Conduction-band electrons in AgHgSbSe2 (P21/m, monoclinic) was studied in HSE06 + SOC, where its thermopower at 900 K for a doping level of 1e+18 cm⁻³ equals -91 μV/K, its thermopower at 900 K for a doping level of 1e+19 cm⁻³ equals -209 μV/K, its thermopower at 900 K for a doping level of 1e+20 cm⁻³ equals -306 μV/K and its thermopower at 900 K for a doping level of 1e+21 cm⁻³ equals -117 μV/K.

Within HSE06 + SOC, conduction-band electrons in Hg3Te2Cl2 (I213, cubic) is found to have a thermopower at 900 K for a doping level of 1e+18 cm⁻³ of -660 μV/K, a thermopower at 900 K for a doping level of 1e+19 cm⁻³ of -462 μV/K, a thermopower at 900 K for a doping level of 1e+20 cm⁻³ of -268 μV/K and a thermopower at 900 K for a doping level of 1e+21 cm⁻³ of -104 μV/K.

Within HSE06 + SOC, conduction-band electrons in RbMnO4 (Pnma, orthorhombic) (remark: The electrons are so heavy that they may hop rather than move in bands, which the calculation assumes) is found to have a thermopower at 900 K for a doping level of 1e+18 cm⁻³ of -850 μV/K, a thermopower at 900 K for a doping level of 1e+19 cm⁻³ of -651 μV/K, a thermopower at 900 K for a doping level of 1e+20 cm⁻³ of -453 μV/K and a thermopower at 900 K for a doping level of 1e+21 cm⁻³ of -254 μV/K.

Within HSE06 + SOC, conduction-band electrons in BaUSi2O8 (Cmcm, orthorhombic) (remark: The electrons are so heavy that they may hop rather than move in bands, which the calculation assumes) is found to have a thermopower at 900 K for a doping level of 1e+18 cm⁻³ of -916 μV/K, a thermopower at 900 K for a doping level of 1e+19 cm⁻³ of -718 μV/K, a thermopower at 900 K for a doping level of 1e+20 cm⁻³ of -520 μV/K and a thermopower at 900 K for a doping level of 1e+21 cm⁻³ of -323 μV/K.

Within r2SCAN + SOC, electrons in ilmenite-type LiNbO3 (R-3) is found to have a thermopower at 900 K for a doping level of 1e+18 cm⁻³ of -870 μV/K, a thermopower at 900 K for a doping level of 1e+19 cm⁻³ of -671 μV/K, a thermopower at 900 K for a doping level of 1e+20 cm⁻³ of -473 μV/K and a thermopower at 900 K for a doping level of 1e+21 cm⁻³ of -274 μV/K.

Within r2SCAN + SOC, p-type conduction in Sr3Al2Si2 (Immm, orthorhombic) (remark: The undoped crystal's own electrons and holes change the coefficient by 10 μV/K or more up to 10²¹ per cm³ at 300 K, up to 10²¹ at 600 K and up to 10²¹ at 900 K, and the second set's often at heavier doping and lower temperature too. Those values, of which some even have their sign reversed, hang on the overlap, and on giving electrons and holes the same relaxation time. r2SCAN can close a real gap. HSE06 gives these bands no gap) is found to have a thermopower at 900 K for a doping level of 1e+18 cm⁻³ of -9 μV/K, a thermopower at 900 K for a doping level of 1e+19 cm⁻³ of -9 μV/K, a thermopower at 900 K for a doping level of 1e+20 cm⁻³ of -9 μV/K and a thermopower at 900 K for a doping level of 1e+21 cm⁻³ of -12 μV/K.

Within HSE06 + SOC, p-type conduction in MgInAlS4 (I-4, tetragonal) is found to have a thermopower at 900 K for a doping level of 1e+18 cm⁻³ of 840 μV/K, a thermopower at 900 K for a doping level of 1e+19 cm⁻³ of 642 μV/K, a thermopower at 900 K for a doping level of 1e+20 cm⁻³ of 443 μV/K and a thermopower at 900 K for a doping level of 1e+21 cm⁻³ of 245 μV/K.

Electrons in Hf2TiNi2Pd2As4 (Pm) was studied in HSE06 + SOC, where its thermopower at 900 K for a doping level of 1e+18 cm⁻³ equals -3 μV/K, its thermopower at 900 K for a doping level of 1e+19 cm⁻³ equals -4 μV/K, its thermopower at 900 K for a doping level of 1e+20 cm⁻³ equals -14 μV/K and its thermopower at 900 K for a doping level of 1e+21 cm⁻³ equals -62 μV/K.

Within HSE06 + SOC, conduction-band electrons in Cd(OH)Cl (P63mc, hexagonal) is found to have a thermopower at 900 K for a doping level of 1e+18 cm⁻³ of -494 μV/K, a thermopower at 900 K for a doping level of 1e+19 cm⁻³ of -298 μV/K and a thermopower at 900 K for a doping level of 1e+20 cm⁻³ of -125 μV/K.

Electrons in LiGaO2 (Pna21) was studied in r2SCAN + SOC, where its thermopower at 900 K for a doping level of 1e+18 cm⁻³ equals -525 μV/K, its thermopower at 900 K for a doping level of 1e+19 cm⁻³ equals -328 μV/K and its thermopower at 900 K for a doping level of 1e+20 cm⁻³ equals -149 μV/K.

Within HSE06 + SOC, p-type conduction in MgAs4 (P41212, tetragonal) is found to have a thermopower at 900 K for a doping level of 1e+18 cm⁻³ of 742 μV/K, a thermopower at 900 K for a doping level of 1e+19 cm⁻³ of 547 μV/K, a thermopower at 900 K for a doping level of 1e+20 cm⁻³ of 350 μV/K and a thermopower at 900 K for a doping level of 1e+21 cm⁻³ of 156 μV/K.

Within HSE06 + SOC, conduction-band electrons in LaPdScSe3 (P21/m, monoclinic) is found to have a thermopower at 900 K for a doping level of 1e+18 cm⁻³ of -74 μV/K, a thermopower at 900 K for a doping level of 1e+19 cm⁻³ of -123 μV/K and a thermopower at 900 K for a doping level of 1e+20 cm⁻³ of -165 μV/K.

P-type conduction in Mg3Zr2TiN6 (C2/m, monoclinic) was studied in HSE06 + SOC, where its thermopower at 900 K for a doping level of 1e+18 cm⁻³ equals 740 μV/K, its thermopower at 900 K for a doping level of 1e+19 cm⁻³ equals 542 μV/K, its thermopower at 900 K for a doping level of 1e+20 cm⁻³ equals 347 μV/K and its thermopower at 900 K for a doping level of 1e+21 cm⁻³ equals 167 μV/K.

P-type conduction in Li2PtH6 (Fm-3m, cubic) was studied in HSE06 + SOC, where its thermopower at 900 K for a doping level of 1e+18 cm⁻³ equals 823 μV/K, its thermopower at 900 K for a doping level of 1e+19 cm⁻³ equals 625 μV/K, its thermopower at 900 K for a doping level of 1e+20 cm⁻³ equals 426 μV/K and its thermopower at 900 K for a doping level of 1e+21 cm⁻³ equals 228 μV/K.

Electrons in Ge3As2Se6 (R-3m) was studied in r2SCAN + SOC (remark: The undoped crystal's own electrons and holes change the coefficient by 10 μV/K or more up to 10¹⁹ per cm³ at 600 K and up to 10²⁰ at 900 K, and the second set's often at heavier doping and lower temperature too. Those values, of which some even have their sign reversed, hang on the gap, and on giving electrons and holes the same relaxation time. r2SCAN usually makes a gap too narrow. HSE06 gives these bands a gap of 0.54 eV), where its thermopower at 900 K for a doping level of 1e+18 cm⁻³ equals 15 μV/K, its thermopower at 900 K for a doping level of 1e+19 cm⁻³ equals -57 μV/K, its thermopower at 900 K for a doping level of 1e+20 cm⁻³ equals -212 μV/K and its thermopower at 900 K for a doping level of 1e+21 cm⁻³ equals -118 μV/K.

Conduction-band electrons in Tl2Se3 (C2/c, monoclinic) was studied in r2SCAN + SOC (remark: The undoped crystal's own electrons and holes change the coefficient by 10 μV/K or more up to 10¹⁸ per cm³ at 900 K, and the second set's often at heavier doping and lower temperature too. Those values hang on the gap, and on giving electrons and holes the same relaxation time. r2SCAN usually makes a gap too narrow. HSE06 gives these bands a gap of 0.97 eV), where its thermopower at 900 K for a doping level of 1e+18 cm⁻³ equals -410 μV/K, its thermopower at 900 K for a doping level of 1e+19 cm⁻³ equals -408 μV/K, its thermopower at 900 K for a doping level of 1e+20 cm⁻³ equals -237 μV/K and its thermopower at 900 K for a doping level of 1e+21 cm⁻³ equals -98 μV/K.

Within HSE06 + SOC, conduction-band electrons in BaAgAuGeSe4 (C2, monoclinic) is found to have a thermopower at 900 K for a doping level of 1e+18 cm⁻³ of -491 μV/K, a thermopower at 900 K for a doping level of 1e+19 cm⁻³ of -367 μV/K, a thermopower at 900 K for a doping level of 1e+20 cm⁻³ of -193 μV/K and a thermopower at 900 K for a doping level of 1e+21 cm⁻³ of -88 μV/K.

Within r2SCAN + SOC, electrons in Ag3P11 (Cm) (remark: The undoped crystal's own electrons and holes change the coefficient by 10 μV/K or more up to 10¹⁸ per cm³ at 900 K, and the second set's often at heavier doping and lower temperature too. Those values hang on the gap, and on giving electrons and holes the same relaxation time. r2SCAN usually makes a gap too narrow. HSE06 gives these bands a gap of 1.44 eV) is found to have a thermopower at 900 K for a doping level of 1e+18 cm⁻³ of -546 μV/K, a thermopower at 900 K for a doping level of 1e+19 cm⁻³ of -504 μV/K, a thermopower at 900 K for a doping level of 1e+20 cm⁻³ of -309 μV/K and a thermopower at 900 K for a doping level of 1e+21 cm⁻³ of -126 μV/K.

P-type conduction in BiCuO2 (P21/m, monoclinic) was studied in r2SCAN + SOC (remark: The undoped crystal's own electrons and holes change the coefficient by 10 μV/K or more up to 10¹⁹ per cm³ at 900 K, and the second set's often at heavier doping and lower temperature too. Those values, of which some even have their sign reversed, hang on the gap, and on giving electrons and holes the same relaxation time. r2SCAN usually makes a gap too narrow. HSE06 gives these bands a gap of 1.75 eV), where its thermopower at 900 K for a doping level of 1e+18 cm⁻³ equals -3 μV/K, its thermopower at 900 K for a doping level of 1e+19 cm⁻³ equals 590 μV/K, its thermopower at 900 K for a doping level of 1e+20 cm⁻³ equals 420 μV/K and its thermopower at 900 K for a doping level of 1e+21 cm⁻³ equals 226 μV/K.

Within r2SCAN + SOC, electrons in Dy2CdGe2 (P4/mbm) (remark: The undoped crystal's own electrons and holes change the coefficient by 10 μV/K or more up to 10²¹ per cm³ at 300 K, up to 10²¹ at 600 K and up to 10²¹ at 900 K, and the second set's often at heavier doping and lower temperature too. Those values, of which some even have their sign reversed, hang on the overlap, and on giving electrons and holes the same relaxation time. r2SCAN can close a real gap. In the DFT code and without spin-orbit coupling, HSE06 gives these bands no gap) is found to have a thermopower at 900 K for a doping level of 1e+18 cm⁻³ of 6 μV/K, a thermopower at 900 K for a doping level of 1e+19 cm⁻³ of 6 μV/K, a thermopower at 900 K for a doping level of 1e+20 cm⁻³ of 6 μV/K and a thermopower at 900 K for a doping level of 1e+21 cm⁻³ of 7 μV/K.

Conduction-band electrons in Hf2FePdSb2 (I-42d, tetragonal) was studied in HSE06 + SOC, where its thermopower at 900 K for a doping level of 1e+18 cm⁻³ equals -660 μV/K, its thermopower at 900 K for a doping level of 1e+19 cm⁻³ equals -500 μV/K, its thermopower at 900 K for a doping level of 1e+20 cm⁻³ equals -307 μV/K and its thermopower at 900 K for a doping level of 1e+21 cm⁻³ equals -148 μV/K.

Within r2SCAN + SOC, conduction-band electrons in Mg4B6O13 (I-43m, cubic) is found to have a thermopower at 900 K for a doping level of 1e+18 cm⁻³ of -575 μV/K, a thermopower at 900 K for a doping level of 1e+19 cm⁻³ of -378 μV/K, a thermopower at 900 K for a doping level of 1e+20 cm⁻³ of -190 μV/K and a thermopower at 900 K for a doping level of 1e+21 cm⁻³ of -56 μV/K.

Holes in beta-Mg2P2O7 (C2/m) was studied in r2SCAN + SOC, where its thermopower at 900 K for a doping level of 1e+18 cm⁻³ equals 804 μV/K, its thermopower at 900 K for a doping level of 1e+19 cm⁻³ equals 605 μV/K, its thermopower at 900 K for a doping level of 1e+20 cm⁻³ equals 408 μV/K and its thermopower at 900 K for a doping level of 1e+21 cm⁻³ equals 219 μV/K.

P-type conduction in Sr3Ga3Ge2NbO14 (P321, trigonal) was studied in HSE06 + SOC, where its thermopower at 900 K for a doping level of 1e+18 cm⁻³ equals 822 μV/K, its thermopower at 900 K for a doping level of 1e+19 cm⁻³ equals 624 μV/K, its thermopower at 900 K for a doping level of 1e+20 cm⁻³ equals 425 μV/K and its thermopower at 900 K for a doping level of 1e+21 cm⁻³ equals 226 μV/K.

Conduction-band electrons in ordered Ba0.8Ca0.2F2 (I4/m, tetragonal) was studied in r2SCAN + SOC, where its thermopower at 900 K for a doping level of 1e+18 cm⁻³ equals -616 μV/K, its thermopower at 900 K for a doping level of 1e+19 cm⁻³ equals -420 μV/K, its thermopower at 900 K for a doping level of 1e+20 cm⁻³ equals -237 μV/K and its thermopower at 900 K for a doping level of 1e+21 cm⁻³ equals -104 μV/K.

Within r2SCAN + SOC, p-type conduction in MgAl2Se4 (I-4, tetragonal) is found to have a thermopower at 900 K for a doping level of 1e+18 cm⁻³ of 819 μV/K, a thermopower at 900 K for a doping level of 1e+19 cm⁻³ of 620 μV/K, a thermopower at 900 K for a doping level of 1e+20 cm⁻³ of 422 μV/K and a thermopower at 900 K for a doping level of 1e+21 cm⁻³ of 227 μV/K.

P-type conduction in austinite (CaZn(AsO4)(OH)) was studied in HSE06 + SOC, where its thermopower at 900 K for a doping level of 1e+18 cm⁻³ equals 776 μV/K, its thermopower at 900 K for a doping level of 1e+19 cm⁻³ equals 577 μV/K, its thermopower at 900 K for a doping level of 1e+20 cm⁻³ equals 379 μV/K and its thermopower at 900 K for a doping level of 1e+21 cm⁻³ equals 177 μV/K.

Electrons in BeCdSn2As4 (I-4) was studied in HSE06 + SOC, where its thermopower at 900 K for a doping level of 1e+18 cm⁻³ equals -456 μV/K, its thermopower at 900 K for a doping level of 1e+19 cm⁻³ equals -290 μV/K and its thermopower at 900 K for a doping level of 1e+20 cm⁻³ equals -158 μV/K.

Within HSE06 + SOC, conduction-band electrons in SrHI (P4/nmm, tetragonal) is found to have a thermopower at 900 K for a doping level of 1e+18 cm⁻³ of -625 μV/K, a thermopower at 900 K for a doping level of 1e+19 cm⁻³ of -428 μV/K, a thermopower at 900 K for a doping level of 1e+20 cm⁻³ of -241 μV/K and a thermopower at 900 K for a doping level of 1e+21 cm⁻³ of -102 μV/K.

P-type conduction in Li16Ta2ON8 (R-3, rhombohedral) was studied in HSE06 + SOC, where its thermopower at 900 K for a doping level of 1e+18 cm⁻³ equals 852 μV/K, its thermopower at 900 K for a doping level of 1e+19 cm⁻³ equals 654 μV/K, its thermopower at 900 K for a doping level of 1e+20 cm⁻³ equals 456 μV/K and its thermopower at 900 K for a doping level of 1e+21 cm⁻³ equals 257 μV/K.

Within HSE, holes in Ba2HoTaO6 (I4/m) is found to have a thermopower at 900 K for a doping level of 1e+18 cm⁻³ of 866 μV/K, a thermopower at 900 K for a doping level of 1e+19 cm⁻³ of 667 μV/K, a thermopower at 900 K for a doping level of 1e+20 cm⁻³ of 469 μV/K and a thermopower at 900 K for a doping level of 1e+21 cm⁻³ of 271 μV/K.

Holes in BaSnS3 (Pnma) was studied in r2SCAN + SOC (remark: The undoped crystal's own electrons and holes change the coefficient by 10 μV/K or more up to 10¹⁸ per cm³ at 900 K, and the second set's often at heavier doping and lower temperature too. Those values hang on the gap, and on giving electrons and holes the same relaxation time. r2SCAN usually makes a gap too narrow. HSE06 gives these bands a gap of 1.68 eV), where its thermopower at 900 K for a doping level of 1e+18 cm⁻³ equals 624 μV/K, its thermopower at 900 K for a doping level of 1e+19 cm⁻³ equals 535 μV/K, its thermopower at 900 K for a doping level of 1e+20 cm⁻³ equals 338 μV/K and its thermopower at 900 K for a doping level of 1e+21 cm⁻³ equals 148 μV/K.